Calculated properties

| Compound | Case | Theory | Remark | pre-reactive complex energy relative to the separated reactants (free molecule and empty glass) [eV] |
|---|---|---|---|---|
| carbon-doped oxide (SiCOH) with two CH3 for every three Si (amorphous Si₂₇C₁₈O₄₅H₅₄ model) | reaction Si-CH3 + HBr → Si-Br + CH4 of one molecule with one Si-CH3 bond, single typical site: bond length 1.83 Å, Si under attack with 3 O and 1 C neighbors, departing C with 3 H and 1 Si neighbors and angles to the bond of 109°, 110° and 113° | r²SCAN on r²SCAN+rVV10 geometries | not checked against measurements; the glass is a bond-switching model | -0.20 |
| Si₃₆N₂₂C₂₈H₅₄ model of a-SiCN:H at 39 at% H | reaction Si-H + H2O → Si-OH + H2 of one molecule with one Si-H bond, at one 1.48 Å bond picked for a low product, with the attacked Si bonded to 2 H, 1 N and 1 C, and the leaving H to 1 Si | r²SCAN+rVV10 | not checked against measurements; the glass is a bond-switching model | -0.40 |
| amorphous SiOCN with 11% H (modelled as Si40O40N18C10H14) | reaction Si-C + HF → Si-F + H-C of one molecule with one Si-C bond, at one 1.98 Å bond picked for a low transition state, with the attacked Si bonded to 2 O, 1 N and 1 C, and the leaving C to 2 H and 2 Si at angles of 97°, 109° and 140° to the bond | r²SCAN+rVV10 | not checked against measurements; the glass is a bond-switching model | -0.61 |
| silicon-rich amorphous SiN:H containing 13 at.% hydrogen (modeled as Si₅₂N₅₆H₁₆) | reaction Si-N + HF → Si-F + H-N of one molecule with one Si-N bond, one representative scissile bond of 1.71 Å making angles of 115° and 118° at N, first shells: 1 H and 3 N around the attacked Si, 3 Si around the leaving N | PBE0-D3(BJ) on r²SCAN+rVV10 geometries | not checked against measurements; the glass is a bond-switching model | 0.02 |
| organosilicate glass (SiCOH) with one methyl group to each Si (modelled as Si22C22O33H66) | reaction Si-CH3 + H2O → Si-OH + CH4 of one molecule with one Si-CH3 bond, at one 1.83 Å bond picked for a low product, with the attacked Si bonded to 3 O and 1 C, and the leaving C to 3 H and 1 Si at angles of 108°, 111° and 113° to the bond | PBE0-D3(BJ) on r²SCAN+rVV10 geometries | not checked against measurements; the glass is a bond-switching model | -0.05 |
| organosilicate glass (SiCOH) with 25% of the bridging O atoms replaced by CH₂ (Si₃₂C₁₆O₄₈H₃₂ supercell) | reaction Si-C + HF → Si-F + H-C of one molecule with one Si-C bond, single site chosen for a low-energy product: bond length 1.87 Å, Si under attack with 2 O and 2 C neighbors, departing C with 2 H and 2 Si neighbors and angles to the bond of 107°, 111° and 116° | PBE0-D3(BJ) on r²SCAN+rVV10 geometries | not checked against measurements; the glass is a bond-switching model | -0.47 |
| amorphous organosilicate dielectric (SiCOH) averaging 0.33 methyl groups per silicon atom (simulated as Si₃₀C₁₀O₅₅H₃₀) | reaction Si-CH3 + H2O → Si-OH + CH4 of one molecule with one Si-CH3 bond, at one 1.83 Å bond picked as typical, with the attacked Si bonded to O at 1.61, O at 1.63, O at 1.65 and C at 1.83 Å, and the leaving C to 3 H and 1 Si at angles of 110°, 111° and 112° to the bond | rev-vdW-DF2 on r²SCAN+rVV10 geometries | not checked against measurements; the glass is a bond-switching model | -0.42 |
| phosphosilicate glass (P/Si molar ratio 0.125, simulated as Si₃₂P₄O₇₄) | reaction P=O + HF → P(F)-OH of one molecule with one P=O bond, at one 1.46 Å P=O bond of the attacked PO4 unit, selected for low transition-state energy, the doubly bonded O bound to 1 P | rev-vdW-DF2 on r²SCAN+rVV10 geometries | not checked against measurements; the glass is a bond-switching model | -0.50 |
| hydrogenated a-SiC containing 42 atom % H (Si₄₀C₄₄H₆₀ supercell) | reaction Si-Si + NH3 → Si-NH2 + H-Si of one molecule with one Si-Si bond, single representative site, bond length 2.33 Å, nearest neighbors 1 H, 1 C and 2 Si for the attacked Si and 3 C and 1 Si for the leaving Si, whose other bonds lie at 99°, 103° and 114° to the breaking bond | r²SCAN+rVV10 | not checked against measurements; the glass is a bond-switching model; other bonds change too | 1.06 |
| amorphous-phase As₂Se₃ | reaction As-As + H2O → As-OH + H-As of one molecule with one As-As bond, at one 2.52 Å bond picked for a low transition state, with the attacked As bonded to 2 Se and 1 As, and the leaving As to 2 Se and 1 As at angles of 86° and 96° to the bond | PBE0-D3(BJ) on r²SCAN+rVV10 geometries | not checked against measurements; a learned potential made the glass; includes a lasting rearrangement of the glass | 0.63 |
| standard-density a-SiO₂ network prepared by the bond-switch technique | reaction Si-O + H2O → Si-OH + H-O of one molecule with one Si-O bond, for one representative 1.6 Å Si–O bond, attacked Si coordinated by 4 O, leaving O by 2 Si, Si–O–Si angle 156° | PBE0-D3(BJ) on r²SCAN+rVV10 geometries | not checked against measurements; the glass is a bond-switching model | -0.44 |
| borophosphosilicate glass with three B and two P to 14 Si (modelled as Si28B6P4O75) | reaction P-O + HF → P-F + H-O of one molecule with one P-O bond, at one 1.56 Å bond picked for a low transition state, with the attacked P bonded to 4 O, and the leaving O to 1 P and 1 Si at an angle of 147° to the bond | r²SCAN+rVV10 | not checked against measurements; the glass is a bond-switching model | -0.44 |
| amorphous silicon nitride with 20 at.% incorporated H (SiN:H, simulated as Si₄₄N₆₂H₂₆) | reaction Si-H + CH3OH → Si-OCH3 + H2 of one molecule with one Si-H bond, one representative 1.48 Å bond, attacked Si coordinated by 1 H and 3 N, leaving H by 1 Si | rev-vdW-DF2 on r²SCAN+rVV10 geometries | not checked against measurements; the glass is a bond-switching model | 0.21 |
| amorphous-phase Si₂N₂O | reaction Si-N + H2 → Si-H + H-N of one molecule with one Si-N bond, single site chosen for a low-energy TS and product: bond length 1.88 Å, Si under attack bound to 4 N, departing N bound to 3 Si with angles of 89° and 156° to that bond | rev-vdW-DF2 on r²SCAN+rVV10 geometries | not checked against measurements; a learned potential made the glass | 0.59 |
| amorphous SiBCN with 8 at.% H (Si₂₈B₂₄N₅₄C₈H₁₀ model) | reaction Si-C + H2O → Si-OH + H-C of one molecule with one Si-C bond, single site selected for low E_TS, d(Si–C) = 1.82 Å, attacked Si bonded to 3 N + 1 C, leaving C to 1 B + 2 Si at θ = 106°, 133° from this bond | rev-vdW-DF2 on r²SCAN+rVV10 geometries | not checked against measurements; the glass is a bond-switching model; other bonds change too; this glass's gap and easiest reactions may be those of defects; counted from a lower form of the glass | -0.62 |
| FSG (SiOF) with 7 at.% F (modeled as Si₃₆F₈O₆₈) | reaction Si-F + H2O → Si-OH + HF of one molecule with one Si-F bond, attack at Si bearing 1 F and 3 O, leaving F attached to 1 Si, at one 1.58 Å bond selected for a low-energy product | r²SCAN on r²SCAN+rVV10 geometries | not checked against measurements; the glass is a bond-switching model | -0.39 |
| hydrogenated amorphous silicon carbonitride (SiCN:H) with 21% H (modelled as Si46N32C26H28) | reaction Si-C + H2O → Si-OH + H-C of one molecule with one Si-C bond, at one 1.9 Å bond picked as typical, with the attacked Si bonded to 2 N and 2 C, and the leaving C to 2 H and 2 Si at angles of 107°, 110° and 112° to the bond | r²SCAN on r²SCAN+rVV10 geometries | not checked against measurements; the glass is a bond-switching model; other bonds change too; this glass's gap and easiest reactions may be those of defects | 1.10 |
| amorphous silicon oxycarbide with 9% C and no H (modelled as Si42C10O64) | reaction Si-O + H2O → Si-OH + H-O of one molecule with one Si-O bond, at one 1.61 Å bond picked as typical, with the attacked Si bonded to 4 O, and the leaving O to 2 Si at an angle of 129° to the bond | PBE0-D3(BJ) on r²SCAN+rVV10 geometries | not checked against measurements; the glass is a bond-switching model | -0.40 |
| amorphous-phase ZrSiO₄ | reaction Zr-O + H2O → Zr-OH + H-O of one molecule with one Zr-O bond, one typical bond, r = 2.12 Å, θ(Zr–O–Zr) = 109°/132° to it, nearest neighbors of attacked Zr: 7 O, of leaving O: 3 Zr | r²SCAN+rVV10 | not checked against measurements; a learned potential made the glass; other bonds change too; the search is unsure in glasses with a metal; includes a lasting rearrangement of the glass | -1.33 |
| hydrogenated amorphous silicon, with 10% H (modelled as H12Si108) | reaction Si-H + HF → Si-F + H2 of one molecule with one Si-H bond, at one 1.5 Å bond picked for a low product, with the attacked Si bonded to 1 H and 3 Si, and the leaving H to 1 Si | r²SCAN on r²SCAN+rVV10 geometries | not checked against measurements; a learned potential made the glass; some cells of the glass have a lower form | -0.22 |
| amorphous-phase TiO₂ | reaction Ti-O + NH3 → Ti-NH2 + H-O of one molecule with one Ti-O bond, for one 1.79 Å Ti–O bond selected for low product energy, attacked Ti coordinated by 5 O, leaving O by 2 Ti, Ti–O–Ti angle 138° | r²SCAN on r²SCAN+rVV10 geometries | not checked against measurements; a learned potential made the glass; other bonds change too; the search is unsure in glasses with a metal | -0.43 |